Calculated properties

With r²SCAN+U shifted to the HSE06 gap, we obtain for F$_{5}$FeNaORb$_{2}$ (I4mm) a direct optical absorption onset E$_{onset}$ at 1 μm⁻¹ of 3.80 eV, a calculated offset of the absorption onset above the band gap of 0.22 eV, a direct optical absorption onset E$_{onset}$ at 10 μm⁻¹ of 5.12 eV, an α$_{dir}$(589 nm) of 0.00 per μm and an ideal solar cell efficiency η (thickness L = 0.5 μm, direct absorption) of 0.3 %.
With r²SCAN shifted to the HSE06 gap with spin–orbit coupling, we obtain for B$_{2}$Be$_{2}$O$_{6}$Pb (P-1) a direct optical absorption onset E$_{onset}$ at 1 μm⁻¹ of 4.89 eV, a calculated offset of the absorption onset above the band gap of 0.37 eV, a direct optical absorption onset E$_{onset}$ at 10 μm⁻¹ of 4.95 eV, an α$_{dir}$(589 nm) of 0.00 per μm and an ideal solar cell efficiency η (thickness L = 0.5 μm, direct absorption) of 0.0 %.
Calculations on HfO$_{5}$Y$_{2}$ (Cmcm) with r²SCAN shifted to the HSE06 gap yield a direct optical absorption onset E$_{onset}$ at 1 μm⁻¹ of 6.17 eV, a calculated offset of the absorption onset above the band gap of 0.38 eV, a direct optical absorption onset E$_{onset}$ at 10 μm⁻¹ of 7.15 eV, an α$_{dir}$(589 nm) of 0.00 per μm and an ideal solar cell efficiency η (thickness L = 0.5 μm, direct absorption) of 0.0 %.
Calculations on KGdMnSe3 (Cmcm) with r²SCAN+rVV10 shifted to the HSE06 gap yield a direct optical absorption onset E$_{onset}$ at 1 μm⁻¹ of 3.12 eV, a calculated offset of the absorption onset above the band gap of 0.27 eV, a direct optical absorption onset E$_{onset}$ at 10 μm⁻¹ of 3.31 eV, an α$_{dir}$(589 nm) of 0.00 per μm and an ideal solar cell efficiency η (thickness L = 0.5 μm, direct absorption) of 3.3 %.
With r²SCAN+rVV10 shifted to the HSE06 gap, we obtain for Ag$_{2}$I$_{4}$Zn (Pmn2$_{1}$) a direct optical absorption onset E$_{onset}$ at 1 μm⁻¹ of 3.28 eV, a calculated offset of the absorption onset above the band gap of 0.08 eV, a direct optical absorption onset E$_{onset}$ at 10 μm⁻¹ of 4.29 eV, an α$_{dir}$(589 nm) of 0.00 per μm and an ideal solar cell efficiency η (thickness L = 0.5 μm, direct absorption) of 2.4 %.
Calculations on InVMo2O8 (P-3m1) with r²SCAN+U shifted to the HSE06 gap yield a direct optical absorption onset E$_{onset}$ at 1 μm⁻¹ of 2.80 eV, a calculated offset of the absorption onset above the band gap of 0.05 eV, a direct optical absorption onset E$_{onset}$ at 10 μm⁻¹ of 3.85 eV, an α$_{dir}$(589 nm) of 0.00 per μm and an ideal solar cell efficiency η (thickness L = 0.5 μm, direct absorption) of 3.8 %.
With r²SCAN shifted to the HSE06 gap, we obtain for AsHg$_{2}$O$_{7}$V (Cm) a direct optical absorption onset E$_{onset}$ at 1 μm⁻¹ of 3.74 eV, a calculated offset of the absorption onset above the band gap of 0.74 eV, a direct optical absorption onset E$_{onset}$ at 10 μm⁻¹ of 4.02 eV, an α$_{dir}$(589 nm) of 0.00 per μm and an ideal solar cell efficiency η (thickness L = 0.5 μm, direct absorption) of 0.3 %.
Calculations on C26H48Cl2P2Pd (P1) with r²SCAN+rVV10 shifted to the HSE06 gap yield a direct optical absorption onset E$_{onset}$ at 1 μm⁻¹ of 4.52 eV, a calculated offset of the absorption onset above the band gap of 0.13 eV, a direct optical absorption onset E$_{onset}$ at 10 μm⁻¹ of 4.53 eV, an α$_{dir}$(589 nm) of 0.00 per μm and an ideal solar cell efficiency η (thickness L = 0.5 μm, direct absorption) of 0.0 %.
With r²SCAN shifted to the HSE06 gap, we obtain for NbO2F (Amm2) a direct optical absorption onset E$_{onset}$ at 1 μm⁻¹ of 3.76 eV, a calculated offset of the absorption onset above the band gap of 0.59 eV, a direct optical absorption onset E$_{onset}$ at 10 μm⁻¹ of 3.83 eV, an α$_{dir}$(589 nm) of 0.00 per μm and an ideal solar cell efficiency η (thickness L = 0.5 μm, direct absorption) of 0.4 %.
With r²SCAN shifted to the HSE06 gap, we obtain for Cl$_{6}$Na$_{4}$Sr (Cmcm) a direct optical absorption onset E$_{onset}$ at 1 μm⁻¹ of 6.58 eV, a calculated offset of the absorption onset above the band gap of 0.09 eV, a direct optical absorption onset E$_{onset}$ at 10 μm⁻¹ of 7.23 eV, an α$_{dir}$(589 nm) of 0.00 per μm and an ideal solar cell efficiency η (thickness L = 0.5 μm, direct absorption) of 0.0 %.
Calculations on CaO$_{11}$P$_{2}$Ta$_{2}$ (C2/c) with r²SCAN shifted to the HSE06 gap yield a direct optical absorption onset E$_{onset}$ at 1 μm⁻¹ of 5.25 eV, a calculated offset of the absorption onset above the band gap of 0.23 eV, a direct optical absorption onset E$_{onset}$ at 10 μm⁻¹ of 5.38 eV, an α$_{dir}$(589 nm) of 0.00 per μm and an ideal solar cell efficiency η (thickness L = 0.5 μm, direct absorption) of 0.0 %.
Calculations on BaF$_{6}$HgZn (P312) with r²SCAN shifted to the HSE06 gap yield a direct optical absorption onset E$_{onset}$ at 1 μm⁻¹ of 5.55 eV, a calculated offset of the absorption onset above the band gap of 0.58 eV, a direct optical absorption onset E$_{onset}$ at 10 μm⁻¹ of 6.89 eV, an α$_{dir}$(589 nm) of 0.00 per μm and an ideal solar cell efficiency η (thickness L = 0.5 μm, direct absorption) of 0.0 %.
With r²SCAN+rVV10 shifted to the HSE06 gap, we obtain for C$_{3}$H$_{18}$ClLaNO$_{13}$P$_{3}$ (Cc) a direct optical absorption onset E$_{onset}$ at 1 μm⁻¹ of 7.51 eV, a calculated offset of the absorption onset above the band gap of 0.14 eV, a direct optical absorption onset E$_{onset}$ at 10 μm⁻¹ of 7.81 eV, an α$_{dir}$(589 nm) of 0.00 per μm and an ideal solar cell efficiency η (thickness L = 0.5 μm, direct absorption) of 0.0 %.
Calculations on LiTaMo2O6 (R3) with r²SCAN+U shifted to the HSE06 gap yield a direct optical absorption onset E$_{onset}$ at 1 μm⁻¹ of 2.77 eV, a calculated offset of the absorption onset above the band gap of 0.16 eV, a direct optical absorption onset E$_{onset}$ at 10 μm⁻¹ of 3.11 eV, an α$_{dir}$(589 nm) of 0.00 per μm and an ideal solar cell efficiency η (thickness L = 0.5 μm, direct absorption) of 6.8 %.
Calculations on Ge$_{2}$MgNa$_{4}$S$_{6}$ (C2) with r²SCAN shifted to the HSE06 gap yield a direct optical absorption onset E$_{onset}$ at 1 μm⁻¹ of 3.65 eV, a calculated offset of the absorption onset above the band gap of 0.01 eV, a direct optical absorption onset E$_{onset}$ at 10 μm⁻¹ of 4.04 eV, an α$_{dir}$(589 nm) of 0.00 per μm and an ideal solar cell efficiency η (thickness L = 0.5 μm, direct absorption) of 0.7 %.
Calculations on Cl$_{8}$HgRb$_{3}$Tl$_{3}$ (R-3m) with r²SCAN+rVV10 shifted to the HSE06 gap yield a direct optical absorption onset E$_{onset}$ at 1 μm⁻¹ of 4.05 eV, a calculated offset of the absorption onset above the band gap of 0.24 eV, a direct optical absorption onset E$_{onset}$ at 10 μm⁻¹ of 5.16 eV, an α$_{dir}$(589 nm) of 0.00 per μm and an ideal solar cell efficiency η (thickness L = 0.5 μm, direct absorption) of 0.0 %.